First-principles data

AgAuSn [F$\bar{4}$3m] by AM05 => electronic density of states near the Fermi level (within about 0.4 eV) 0.382 states/eV per atom
Pt8CoAuZn6 [Cmmm] by DFT-PBEsol (remark: doubtful: it relaxed to a cell whose proportions differ from the given one's by over 8%) => electronic density of states near the Fermi level (within about 0.4 eV) 0.503 states/eV per atom, spin polarization near the Fermi level -35.01 %, largest atomic spin magnetic moment 1.830 μB, alloy formation enthalpy from the I4/mmm parent compounds Pt$_{4}$AuZn$_{3}$ and Pt$_{4}$CoZn$_{3}$ 14.96 meV per atom
LaAgCuGe2 [I-4m2], neutral Ag-on-Cu antisite, 25-atom cell by DFT (LDA) => electronic density of states near the Fermi level (within about 0.4 eV) 0.267 states/eV per atom
HfS$_{2}$SnTe$_{2}$ [P$\bar{3}$m1], neutral Te monovacancy, 24-atom cell by HSE06+D3(BJ) => electronic density of states near the Fermi level (within about 0.4 eV) 0.234 states/eV per atom
CuGeZr [I4/mmm], Ga substitutional on Ge, 10% Ga by SCAN+rVV10 => electronic density of states near the Fermi level (within about 0.4 eV) 0.366 states/eV per atom
LaSiZr [P4/nmm] by DFT-r2SCAN => electronic density of states near the Fermi level (within about 0.4 eV) 1.096 states/eV per atom
Cr$_{3}$FeMo$_{2}$ [R$\bar{3}$m] by MS2 => electronic density of states near the Fermi level (within about 0.4 eV) 1.202 states/eV per atom
ordered Sn$_{3}$SbTe$_{0.5}$Se$_{1.5}$ [P$\bar{1}$], neutral native Sb interstitial, 36-atom cell by DFT (LDA) => electronic density of states near the Fermi level (within about 0.4 eV) 0.347 states/eV per atom
Ba$_{4}$Ga$_{2}$O [P2$_{1}$/m], neutral Ga monovacancy (6-fold site), 28-atom cell by HISS => electronic density of states near the Fermi level (within about 0.4 eV) 0.585 states/eV per atom
ordered Hf$_{0.25}$Zr$_{1.75}$S [P$\bar{3}$m1], middle pair by DFT (LDA) => electronic density of states near the Fermi level (within about 0.4 eV) 0.589 states/eV per atom
L12 GeNi$_{3}$ by WC => electronic density of states near the Fermi level (within about 0.4 eV) 0.704 states/eV per atom
Sn$_{3}$Ti$_{5}$ [P6$_{3}$/mcm], Si substitutional on Ti (8-fold site), 1 in 20 by HSEsol => electronic density of states near the Fermi level (within about 0.4 eV) 0.501 states/eV per atom